Relaxed structures from a DFT study of a free-standing (111) film of 6 cation layers cut from polar orthorhombic (Pca21) Hf0.5Zr0.5O2; polar axis c, Hf and Zr in alternate planes, with 1 × (OH⁻ added on the positive face and H⁺ added on the negative face), doped with 1 La for Hf and 1 interstitial H per 45 Å² cell

They can include metastable forms, forms that only their symmetry keeps from distorting, and reference structures, such as a clean host or a free molecule. Many lattices were held, and may come from another functional. Learned potentials proposed many of the starting structures, and made any amorphous part.

A film (3 H, 11 Hf, 1 La, 49 O and 12 Zr atoms), relaxed in r2SCAN+rVV10:
76
Lattice="7.1419 0 0 3.5415 6.3552 0 0 0 32.7" pbc="T T F"
H 5.766 5.327 6.987
O 5.763 4.577 7.592
O 0.793 0.326 8.047
O 8.751 5.697 8.094
O 3.703 2.516 8.25
Zr 3.652 4.877 8.726
Hf 5.286 1.269 9.011
Zr 1.878 1.709 9
O 6.912 2.577 8.999
Hf 7.221 4.628 9.121
O 3.408 0.284 9.642
O 9.123 3.724 9.783
O 5.084 4.669 10.092
O 6.406 0.024 10.257
O 4.672 2.044 10.907
O 1.629 1.409 11.026
O 7.282 4.607 11.302
Zr 3.522 0.437 11.788
Hf 8.855 3.349 11.945
Zr 5.383 3.68 11.893
Hf 7.214 0.213 12.078
O 3.366 4.484 12.2
O 7.005 2.274 12.579
O 5.496 5.755 12.771
O 5.21 0.195 12.879
O 2.898 2.016 13.13
O 8.21 4.058 13.878
O 5.196 3.416 13.996
O 7.291 0.27 14.31
Zr 7.073 2.448 14.72
Zr 8.958 5.691 14.819
Hf 5.267 5.347 14.914
O 3.403 0.137 15.049
Hf 3.621 2.238 15.018
O 3.41 4.286 15.536
O 5.481 1.416 15.696
O 1.633 2.189 15.814
O 6.461 4.039 16.092
O 4.642 6.064 16.847
O 8.756 5.437 16.931
O 3.699 2.279 17.256
Zr 3.476 4.458 17.666
Hf 5.275 1.004 17.838
Zr 1.822 1.355 17.793
O 6.953 2.148 17.986
Hf 7.184 4.258 17.967
O 6.969 6.295 18.488
O 9.031 3.44 18.646
O 5.189 4.193 18.743
O 10.015 6.056 19.043
O 4.676 1.7 19.772
O 1.628 1.114 19.903
O 7.245 4.287 20.228
Zr 3.523 0.124 20.634
Zr 5.366 3.365 20.676
Hf 1.68 3.005 20.839
O 3.371 4.156 20.922
Hf 3.504 6.264 20.927
O 6.932 1.948 21.418
O 5.409 5.486 21.593
O 8.727 6.163 21.75
O 2.977 1.717 21.984
O 5.197 3.166 22.784
O 8.298 3.564 22.795
O 0.177 0.118 23.338
Zr 6.95 2.153 23.548
Zr 5.171 5.076 23.662
Hf 3.534 2.106 23.871
O 3.049 0.065 24.183
La 8.775 5.368 24.15
O 5.289 1.415 24.63
O 3.635 4.064 24.63
O 1.597 2.106 24.911
O 6.608 3.901 24.929
H 1.627 1.313 25.457
H 6.208 3.511 25.713

A film (3 H, 11 Hf, 1 La, 49 O and 12 Zr atoms), relaxed in r2SCAN+rVV10:
76
Lattice="7.1419 0 0 3.5415 6.3552 0 0 0 32.9" pbc="T T F"
H 5.746 5.347 6.994
O 5.743 4.597 7.599
O 0.772 0.346 8.056
O 8.731 5.716 8.1
O 3.682 2.535 8.257
Zr 3.63 4.898 8.734
Hf 5.266 1.289 9.018
Zr 1.859 1.728 9.009
O 6.892 2.596 9.008
Hf 7.202 4.647 9.127
O 3.388 0.303 9.651
O 9.104 3.743 9.79
O 5.064 4.689 10.099
O 6.385 0.042 10.264
O 4.652 2.064 10.913
O 1.609 1.428 11.035
O 7.263 4.626 11.308
Zr 3.503 0.455 11.797
Zr 5.365 3.7 11.896
Hf 8.836 3.369 11.953
Hf 7.196 0.231 12.086
O 3.346 4.503 12.208
O 6.984 2.294 12.585
O 5.478 5.773 12.779
O 5.191 0.214 12.888
O 2.88 2.037 13.137
O 8.186 4.079 13.885
O 5.178 3.434 14.003
O 7.274 0.292 14.316
Zr 7.049 2.47 14.725
Zr 8.94 5.709 14.829
Hf 5.249 5.365 14.924
Hf 3.608 2.26 15.022
O 3.381 0.16 15.06
O 3.389 4.306 15.541
O 5.464 1.43 15.702
O 1.616 2.213 15.815
O 6.438 4.059 16.108
O 8.728 5.445 16.938
O 4.616 6.083 16.851
O 3.685 2.305 17.258
Zr 3.456 4.479 17.677
Hf 5.257 1.02 17.848
Zr 1.805 1.384 17.771
O 6.935 2.17 17.985
Hf 7.17 4.274 17.988
O 6.937 6.324 18.484
O 9.021 3.446 18.671
O 5.171 4.22 18.77
O 9.982 6.067 19.033
O 4.662 1.721 19.785
O 1.581 1.125 19.881
O 7.25 4.322 20.251
Zr 3.475 0.168 20.619
Zr 5.357 3.398 20.704
Hf 8.818 3.016 20.882
Hf 3.576 6.323 20.894
O 3.341 4.197 20.965
O 6.908 2.025 21.424
O 5.412 5.475 21.564
O 8.734 6.155 21.73
O 2.89 1.674 21.947
O 5.175 3.236 22.838
O 8.364 3.565 22.992
O 0.186 0.152 23.086
Zr 6.852 2.168 23.607
Hf 5.131 5.088 23.664
Zr 8.917 5.55 23.674
O 6.862 5.977 24.072
La 3.332 2.131 24.162
O 5.419 1.049 24.564
O 3.331 4.53 24.597
O 6.036 3.662 25.064
O 1.139 1.773 25.187
H 6.598 3.974 25.776
H 0.723 1.289 25.906

A film (3 H, 11 Hf, 1 La, 49 O and 12 Zr atoms), relaxed in r2SCAN+rVV10:
76
Lattice="7.1419 0 0 3.5415 6.3552 0 0 0 32.8" pbc="T T F"
H 5.693 5.324 6.986
O 5.69 4.575 7.591
O 0.717 0.323 8.051
O 8.678 5.693 8.094
O 3.63 2.512 8.25
Zr 3.578 4.873 8.727
Hf 5.214 1.265 9.011
Zr 1.806 1.705 9.003
O 6.839 2.574 9
Hf 7.149 4.625 9.121
O 3.335 0.28 9.644
O 9.051 3.721 9.784
O 5.012 4.666 10.09
O 6.331 0.02 10.26
O 4.601 2.04 10.907
O 1.556 1.406 11.029
O 7.209 4.603 11.303
Zr 3.451 0.434 11.79
Hf 8.782 3.346 11.95
Zr 5.311 3.677 11.888
Hf 7.138 0.209 12.082
O 3.294 4.48 12.2
O 6.933 2.27 12.583
O 5.423 5.752 12.77
O 5.136 0.191 12.885
O 2.829 2.014 13.131
O 8.135 4.056 13.884
O 5.124 3.411 13.993
O 7.218 0.265 14.317
Zr 6.996 2.444 14.722
Zr 8.884 5.687 14.835
Hf 5.195 5.339 14.908
Hf 3.555 2.236 15.017
O 3.328 0.134 15.053
O 3.34 4.28 15.542
O 5.407 1.414 15.701
O 1.566 2.183 15.803
O 6.382 4.033 16.097
O 4.589 6.046 16.844
O 8.681 5.44 16.943
O 3.627 2.274 17.265
Zr 3.419 4.457 17.677
Zr 1.75 1.35 17.757
Hf 5.207 1.005 17.861
O 6.895 2.138 17.961
Hf 7.079 4.249 17.981
O 6.9 6.297 18.498
O 8.953 3.446 18.643
O 5.105 4.178 18.782
O 9.971 6.052 19.034
O 4.645 1.696 19.815
O 1.552 1.108 19.869
O 7.138 4.255 20.233
Zr 3.409 0.117 20.618
Hf 8.761 2.991 20.752
Zr 5.279 3.369 20.81
O 3.305 4.152 20.948
Hf 10.603 6.275 20.916
O 6.907 1.932 21.467
O 5.319 5.56 21.637
O 8.64 6.029 21.665
O 2.949 1.731 21.971
O 8.24 3.592 22.669
O 5.183 3.179 22.941
O 6.871 0.136 23.36
Zr 7.01 2.194 23.626
Zr 8.804 5.222 23.646
Hf 3.471 2.17 23.879
La 5.205 5.403 24.098
O 3.831 0.156 24.189
O 1.609 1.569 24.545
O 3.15 4.106 24.581
O 7.254 4.015 24.933
O 5.341 2.045 25.128
H 5.289 1.307 25.741
H 7.482 3.708 25.814

A film (3 H, 11 Hf, 1 La, 49 O and 12 Zr atoms), relaxed in r2SCAN+rVV10:
76
Lattice="7.1419 0 0 3.5415 6.3552 0 0 0 32.7" pbc="T T F"
H 5.75 5.333 6.989
O 5.748 4.583 7.594
O 0.778 0.332 8.048
O 8.735 5.703 8.096
O 3.687 2.523 8.252
Zr 3.636 4.884 8.727
Hf 5.27 1.276 9.013
Zr 1.863 1.715 9.002
O 6.897 2.583 9
Hf 7.206 4.634 9.123
O 3.392 0.29 9.644
O 9.108 3.731 9.784
O 5.068 4.676 10.094
O 6.39 0.03 10.258
O 4.657 2.051 10.909
O 1.613 1.415 11.028
O 7.267 4.613 11.303
Zr 3.506 0.444 11.789
Hf 8.84 3.356 11.946
Zr 5.369 3.687 11.894
Hf 7.199 0.219 12.078
O 3.35 4.491 12.202
O 6.989 2.281 12.58
O 5.481 5.761 12.772
O 5.194 0.201 12.88
O 2.883 2.023 13.131
O 8.194 4.064 13.879
O 5.18 3.422 13.997
O 7.275 0.277 14.311
Zr 7.057 2.454 14.72
Zr 8.942 5.697 14.82
Hf 5.25 5.354 14.915
O 3.386 0.144 15.05
Hf 3.605 2.245 15.019
O 3.394 4.293 15.537
O 5.465 1.422 15.695
O 1.618 2.196 15.814
O 6.445 4.046 16.092
O 4.625 6.071 16.846
O 8.74 5.443 16.931
O 3.683 2.286 17.257
Zr 3.46 4.466 17.667
Hf 5.26 1.009 17.837
Zr 1.806 1.362 17.791
O 6.939 2.154 17.983
Hf 7.167 4.263 17.966
O 6.953 6.301 18.487
O 9.014 3.447 18.646
O 5.175 4.202 18.744
O 10.002 6.064 19.041
O 4.668 1.703 19.769
O 1.611 1.122 19.903
O 7.228 4.292 20.236
Zr 3.507 0.127 20.628
Zr 5.344 3.372 20.677
Hf 8.81 3.011 20.839
O 3.356 4.167 20.915
Hf 10.629 6.277 20.93
O 6.915 1.963 21.423
O 5.39 5.506 21.605
O 8.709 6.157 21.747
O 2.988 1.724 21.963
O 5.196 3.212 22.783
O 8.348 3.53 22.82
O 0.156 0.136 23.332
Zr 6.924 2.17 23.554
Hf 5.14 5.097 23.656
Zr 3.476 2.138 23.872
La 8.745 5.398 24.142
O 3.005 0.082 24.176
O 5.253 1.439 24.62
O 3.616 4.117 24.639
O 6.578 3.946 24.901
O 1.523 2.109 24.963
H 1.564 1.307 25.495
H 6.21 3.577 25.711

A film (3 H, 11 Hf, 1 La, 49 O and 12 Zr atoms), relaxed in r2SCAN+rVV10:
76
Lattice="7.1419 0 0 3.5415 6.3552 0 0 0 33.1" pbc="T T F"
H 5.713 5.291 7.015
O 5.707 4.543 7.622
O 0.74 0.292 8.081
O 8.696 5.661 8.115
O 3.651 2.485 8.277
Zr 3.599 4.84 8.749
Hf 5.231 1.238 9.031
Zr 1.827 1.675 9.034
O 6.861 2.543 9.025
Hf 7.171 4.595 9.149
O 3.36 0.252 9.671
O 9.073 3.693 9.814
O 5.027 4.634 10.121
O 9.885 6.336 10.275
O 4.632 2.011 10.933
O 1.585 1.383 11.057
O 7.23 4.574 11.325
Zr 3.484 0.412 11.825
Zr 5.333 3.651 11.922
Hf 8.805 3.326 11.978
Hf 7.154 0.166 12.083
O 3.321 4.444 12.226
O 6.954 2.232 12.571
O 5.442 5.733 12.778
O 5.158 0.157 12.932
O 2.868 1.991 13.166
O 8.094 4.057 13.908
O 5.176 3.39 14.056
O 7.231 0.227 14.302
Zr 7.06 2.357 14.674
Hf 5.172 5.328 14.91
Zr 8.903 5.655 14.914
O 3.346 0.069 15.149
Hf 3.562 2.208 15.083
O 3.273 4.241 15.506
O 1.587 2.138 15.731
O 5.48 1.401 15.781
O 6.404 3.977 16.225
H 5.818 3.286 16.585
O 4.561 5.865 16.786
O 8.702 5.456 17.089
O 3.792 2.437 17.337
Zr 3.444 4.488 17.817
La 1.668 1.294 17.99
Hf 5.211 1.053 18.064
O 6.704 2.388 18.19
Zr 7.195 4.373 18.315
O 3.541 0.009 18.844
O 9.012 3.596 18.959
O 5.119 4.41 19.027
O 10.16 6.248 19.16
O 4.654 1.821 20.024
O 1.651 1.234 20.331
O 7.201 4.386 20.502
Zr 3.483 0.256 20.947
Zr 5.327 3.462 20.992
Hf 0.059 0.058 21.144
Hf 8.798 3.164 21.155
O 3.342 4.31 21.201
O 6.926 2.073 21.733
O 5.422 5.566 21.871
O 8.767 6.266 21.944
O 3 1.883 22.3
O 5.186 3.298 23.111
O 8.182 3.86 23.051
O 0.137 0.13 23.43
Zr 7.046 2.233 23.941
Hf 5.169 5.128 23.937
Zr 8.918 5.604 23.898
Hf 3.481 2.13 24.197
O 6.881 6.221 24.192
O 5.324 1.248 24.724
O 3.323 4.266 24.667
O 1.614 1.934 24.925
O 6.279 3.824 25.295
H 6.745 4.104 26.085

A film (3 H, 11 Hf, 1 La, 49 O and 12 Zr atoms), relaxed in r2SCAN+rVV10:
76
Lattice="7.1419 0 0 3.5415 6.3552 0 0 0 33" pbc="T T F"
H 5.69 5.246 6.978
O 5.712 4.473 7.554
O 0.786 0.229 8.031
O 8.728 5.62 8.064
O 3.669 2.424 8.226
Zr 3.623 4.786 8.715
Hf 5.249 1.189 8.993
Zr 1.853 1.614 8.987
O 6.878 2.478 8.959
Hf 7.186 4.526 9.053
O 3.371 0.176 9.577
O 9.08 3.64 9.731
O 5.032 4.573 10.098
O 9.919 6.301 10.24
O 4.559 1.98 10.89
O 1.632 1.321 11.035
O 7.239 4.511 11.222
Zr 3.531 0.276 11.692
Hf 8.772 3.272 11.888
Zr 5.347 3.586 11.925
Hf 7.163 0.117 12.085
O 3.319 4.35 12.247
O 6.882 2.162 12.47
O 5.176 0.096 12.762
O 5.511 5.676 12.796
O 2.826 1.907 13.228
H 2.242 1.211 13.584
O 8.078 3.835 13.735
O 5.164 3.362 14.086
O 0.272 0.367 14.33
Zr 7.052 2.412 14.796
La 8.836 5.544 14.982
Hf 5.233 5.333 15.072
O 3.186 0.31 15.202
Zr 3.673 2.291 15.308
O 3.572 4.283 15.849
O 5.497 1.501 15.947
O 1.596 2.363 16.002
O 6.612 4.156 16.164
O 4.652 6.131 17.014
O 8.786 5.485 17.307
O 3.682 2.299 17.492
Zr 1.799 1.412 17.975
Zr 3.501 4.527 17.96
Hf 5.297 1.061 18.089
O 6.964 2.23 18.187
Hf 7.212 4.313 18.156
O 3.41 0.006 18.712
O 9.049 3.484 18.891
O 5.232 4.232 18.952
O 10.121 6.167 19.267
O 4.714 1.758 20.019
O 1.669 1.193 20.124
O 7.276 4.371 20.416
Zr 3.516 0.194 20.818
Zr 5.424 3.421 20.949
Hf 0.1 0.018 21.143
Hf 8.847 3.115 21.064
O 3.414 4.231 21.124
O 7.002 2.03 21.677
O 5.471 5.523 21.804
O 8.792 6.218 21.906
O 2.963 1.788 22.218
O 5.219 3.233 23.043
O 8.21 3.814 22.986
O 0.176 0.075 23.395
Zr 8.934 5.55 23.842
Zr 7.091 2.184 23.894
Hf 5.2 5.061 23.883
Hf 3.501 2.062 24.108
O 6.898 6.168 24.163
O 3.359 4.199 24.591
O 5.349 1.203 24.652
O 1.648 1.897 24.88
O 6.311 3.765 25.239
H 6.78 4.061 26.022

A film (3 H, 11 Hf, 1 La, 49 O and 12 Zr atoms), relaxed in r2SCAN+rVV10:
76
Lattice="7.1419 0 0 3.5415 6.3552 0 0 0 33" pbc="T T F"
H 5.715 5.286 6.999
O 5.72 4.527 7.593
O 0.783 0.285 8.005
O 8.728 5.652 8.065
O 3.67 2.471 8.205
Zr 3.626 4.843 8.701
Hf 5.243 1.244 8.979
Zr 1.857 1.659 8.968
O 6.882 2.533 8.972
Hf 7.208 4.584 9.095
O 3.382 0.236 9.602
O 9.104 3.677 9.753
O 5.016 4.662 10.117
O 9.923 6.34 10.204
O 4.594 2.038 10.856
O 1.615 1.352 11.005
O 7.251 4.549 11.253
Zr 3.504 0.389 11.757
Hf 8.824 3.277 11.902
Zr 5.357 3.632 11.892
Hf 7.184 0.141 12.014
O 3.323 4.432 12.252
O 6.914 2.184 12.46
O 5.192 0.177 12.762
O 5.503 5.701 12.795
O 2.887 1.968 13.166
O 8.077 3.874 13.751
O 5.227 3.409 14.049
O 0.222 0.342 14.286
Zr 7.059 2.352 14.617
Hf 5.183 5.388 14.937
La 8.866 5.578 14.933
Zr 3.542 2.255 15.094
O 3.192 0.23 15.299
O 3.578 4.249 15.769
O 5.477 1.589 15.899
O 1.541 2.358 15.941
O 6.421 4.095 16.276
H 5.885 3.289 16.447
O 4.544 6.16 16.978
O 8.719 5.457 17.265
O 3.633 2.31 17.464
Zr 1.755 1.426 17.911
Zr 3.479 4.523 17.888
Hf 5.239 1.067 18.042
O 6.91 2.264 18.174
Hf 7.23 4.345 18.28
O 3.372 0.025 18.701
O 9.036 3.492 18.905
O 5.18 4.261 18.954
O 10.041 6.163 19.239
O 4.667 1.775 19.993
O 1.614 1.199 20.094
O 7.237 4.388 20.419
Zr 3.462 0.226 20.811
Zr 5.355 3.428 20.937
Hf 0.041 0.028 21.104
Hf 8.808 3.109 21.06
O 3.36 4.246 21.143
O 6.954 2.042 21.658
O 5.42 5.539 21.784
O 8.738 6.241 21.89
O 2.92 1.801 22.202
O 5.17 3.243 23.029
O 8.163 3.822 22.973
O 0.124 0.09 23.376
Zr 8.887 5.563 23.821
Zr 7.039 2.195 23.878
Hf 5.149 5.079 23.86
Hf 3.456 2.078 24.101
O 6.85 6.182 24.14
O 5.299 1.216 24.644
O 3.311 4.211 24.575
O 1.6 1.906 24.862
O 6.261 3.782 25.22
H 6.731 4.081 26.001

A film (3 H, 11 Hf, 1 La, 49 O and 12 Zr atoms), relaxed in r2SCAN+rVV10:
76
Lattice="7.1419 0 0 3.5415 6.3552 0 0 0 33.3" pbc="T T F"
H 6.601 4.758 7.001
O 6.084 4.806 7.809
H 5.131 5.988 7.939
O 0.874 0.203 8.387
O 3.304 2.782 8.547
O 8.759 5.516 8.475
O 7.215 2.681 9.103
La 5.265 1.501 9.16
Zr 3.383 4.822 9.322
Zr 1.829 1.782 9.507
Hf 7.225 4.672 9.588
O 3.303 0.316 10.077
O 5.163 4.363 10.279
O 9.086 3.79 10.446
O 6.553 0.046 10.672
O 1.57 1.504 11.55
O 4.549 2.108 11.488
O 7.199 4.678 11.796
Zr 3.463 0.514 12.248
Zr 5.32 3.752 12.358
Hf 8.796 3.418 12.516
Hf 7.143 0.302 12.574
O 3.336 4.557 12.658
O 6.917 2.354 13.082
O 5.41 5.831 13.228
O 5.15 0.217 13.353
O 2.801 2.08 13.67
O 8.132 4.132 14.409
O 5.122 3.484 14.487
O 7.222 0.347 14.814
Zr 6.987 2.522 15.23
Zr 8.887 5.775 15.33
Hf 5.192 5.414 15.401
O 3.329 0.204 15.545
Hf 3.548 2.314 15.528
O 3.335 4.361 16.037
O 5.406 1.482 16.202
O 1.554 2.267 16.327
O 6.366 4.104 16.598
O 4.577 6.129 17.342
O 8.672 5.505 17.438
O 3.626 2.348 17.763
Zr 3.408 4.53 18.177
Zr 1.745 1.431 18.276
Hf 5.202 1.07 18.354
O 6.88 2.216 18.487
Hf 7.101 4.323 18.472
O 3.346 0.015 18.99
O 8.955 3.508 19.155
O 5.111 4.256 19.266
O 9.955 6.128 19.531
O 4.607 1.761 20.296
O 1.564 1.185 20.404
O 7.171 4.368 20.709
Zr 3.416 0.193 21.11
Zr 5.307 3.418 21.231
Hf 8.738 3.112 21.35
Hf 7.124 0.007 21.403
O 3.295 4.233 21.434
O 6.896 2.021 21.953
O 5.36 5.525 22.082
O 8.684 6.222 22.189
O 2.862 1.785 22.497
O 5.114 3.229 23.326
O 8.106 3.807 23.265
O 0.066 0.07 23.667
Zr 8.832 5.545 24.123
Zr 6.982 2.177 24.171
Hf 5.093 5.061 24.158
Hf 3.398 2.058 24.39
O 6.794 6.164 24.439
O 5.244 1.197 24.938
O 3.253 4.196 24.872
O 1.542 1.888 25.154
O 6.207 3.763 25.515
H 6.674 4.057 26.299

A film (3 H, 11 Hf, 1 La, 49 O and 12 Zr atoms), relaxed in r2SCAN+rVV10:
76
Lattice="7.1419 0 0 3.5415 6.3552 0 0 0 33.3" pbc="T T F"
H 6.855 5.18 7.015
O 6.224 4.906 7.689
H 5.491 5.658 7.86
O 0.929 0.072 8.461
O 3.328 2.711 8.53
O 8.788 5.46 8.461
O 7.254 2.669 8.97
La 5.293 1.477 9.183
Zr 3.417 4.807 9.31
Zr 1.828 1.676 9.441
Hf 7.307 4.598 9.634
O 3.349 0.247 10.076
O 5.239 4.232 10.207
O 9.097 3.718 10.437
O 10.068 6.332 10.694
O 1.576 1.423 11.512
O 4.562 2.054 11.498
O 7.227 4.618 11.797
Zr 3.482 0.452 12.232
Zr 5.343 3.692 12.347
Hf 8.826 3.336 12.494
Hf 7.162 0.239 12.572
O 3.367 4.485 12.634
O 6.941 2.291 13.067
O 5.432 5.764 13.216
O 5.168 0.157 13.351
O 2.811 2.007 13.657
O 8.16 4.063 14.393
O 5.143 3.415 14.471
O 7.244 0.279 14.803
Zr 7.012 2.457 15.217
Zr 8.905 5.706 15.316
Hf 5.213 5.346 15.389
O 3.348 0.137 15.536
Hf 3.57 2.246 15.514
O 3.358 4.293 16.023
O 5.428 1.417 16.189
O 1.576 2.2 16.314
O 6.39 4.036 16.582
O 4.599 6.061 17.329
O 8.694 5.438 17.425
O 3.647 2.281 17.748
Zr 3.429 4.463 18.163
Hf 5.223 1.003 18.339
Zr 1.766 1.364 18.262
O 6.901 2.15 18.472
Hf 7.123 4.256 18.458
O 6.907 6.303 18.975
O 8.976 3.441 19.141
O 5.132 4.189 19.251
O 9.976 6.061 19.516
O 4.626 1.695 20.281
O 1.583 1.119 20.389
O 7.191 4.302 20.694
Zr 3.434 0.127 21.094
Zr 5.326 3.352 21.216
Hf 8.757 3.046 21.336
O 3.314 4.166 21.42
Hf 3.542 6.296 21.389
O 6.914 1.955 21.938
O 5.378 5.459 22.067
O 8.702 6.156 22.174
O 2.879 1.718 22.483
O 5.132 3.162 23.311
O 8.122 3.742 23.251
O 0.083 0.004 23.653
Hf 5.11 4.995 24.143
Zr 8.849 5.478 24.108
Zr 6.998 2.111 24.157
Hf 3.414 1.991 24.376
O 6.811 6.097 24.426
O 5.261 1.131 24.924
O 3.27 4.129 24.857
O 1.559 1.822 25.14
O 6.223 3.697 25.501
H 6.691 3.992 26.285

A film (3 H, 11 Hf, 1 La, 49 O and 12 Zr atoms), relaxed in r2SCAN+rVV10:
76
Lattice="7.1419 0 0 3.5415 6.3552 0 0 0 33.1" pbc="T T F"
H 6.21 4.024 6.997
H 1.78 0.006 7.382
O 5.94 4.682 7.642
O 1.08 0.54 7.809
O 3.498 2.388 8.445
O 8.529 5.869 8.351
La 3.517 4.809 8.709
O 6.856 2.536 9.048
Zr 5.126 1.322 9.317
Zr 1.76 1.749 9.329
Hf 7.106 4.64 9.412
O 3.254 0.292 10.009
O 8.913 3.719 10.054
O 5.169 4.542 10.252
O 6.487 0.207 10.447
O 4.535 2.088 11.227
O 1.541 1.489 11.381
O 7.216 4.678 11.654
Zr 3.405 0.49 12.125
Zr 5.295 3.757 12.154
Hf 8.759 3.411 12.268
Hf 7.103 0.293 12.352
O 3.28 4.553 12.371
O 6.883 2.35 12.882
O 5.362 5.809 13.05
O 5.134 0.237 13.161
O 2.799 2.096 13.462
O 8.14 4.117 14.199
O 5.089 3.493 14.298
O 7.194 0.34 14.616
Zr 6.968 2.522 15.02
Zr 8.864 5.768 15.131
Hf 5.164 5.413 15.216
O 3.309 0.202 15.321
Hf 3.527 2.319 15.333
O 3.311 4.36 15.854
O 5.383 1.486 16.006
O 1.532 2.254 16.124
O 6.361 4.107 16.395
O 8.649 5.511 17.242
O 4.56 6.127 17.153
O 3.6 2.347 17.569
Zr 3.384 4.533 17.99
Zr 1.72 1.433 18.082
Hf 5.178 1.074 18.156
O 6.857 2.218 18.292
Hf 7.079 4.326 18.274
O 3.322 0.016 18.797
O 8.93 3.51 18.959
O 5.09 4.254 19.068
O 9.932 6.13 19.336
O 4.583 1.762 20.101
O 1.541 1.188 20.209
O 7.149 4.369 20.515
Zr 3.393 0.194 20.916
Zr 5.286 3.418 21.033
Hf 7.101 0.008 21.207
Hf 8.715 3.114 21.156
O 3.273 4.233 21.236
O 6.873 2.022 21.758
O 5.336 5.525 21.885
O 8.661 6.222 21.994
O 2.837 1.785 22.303
O 5.09 3.228 23.129
O 8.081 3.808 23.071
O 0.043 0.071 23.471
Zr 8.809 5.545 23.927
Zr 6.958 2.177 23.978
Hf 5.069 5.06 23.961
Hf 3.374 2.058 24.195
O 6.771 6.163 24.244
O 5.221 1.196 24.744
O 3.229 4.196 24.676
O 1.518 1.888 24.96
O 6.182 3.763 25.32
H 6.65 4.06 26.103
